First-principles data

crystal; space group; theory; density of states at the Fermi level [per eV per atom]
GaZn6Mg12; R-3, #148; DFT (r2SCAN); 0.34
Al5Ir6V; Immm, #71; DFT (r2SCAN); 0.16